First-principles data

reaction RuH2(PF3)4(g) + 18 Al(CH3CH(CH2)CH3)3(g) → RuAl6(s) + 12 Al(CH3CH(CH2)CH3)2F(g) + 8 CH3CH(CH3)CH3(g) + 22 CH3C(CH2)CH3(g) + 2 H2(g) + 4 PH3(g)
functional: r2SCAN+rVV10//rev-vdW-DF2
remark: this method missed its lab check, putting depositions too far uphill
ΔE_el for the reaction: 0.30 eV
Gibbs free energy change at 200 °C for gaseous reactants and products each at 1 bar: -24.53 eV
Gibbs free energy change at 300 °C for gaseous reactants and products each at 1 bar: -29.21 eV
Gibbs free energy change at 400 °C for gaseous reactants and products each at 1 bar: -33.83 eV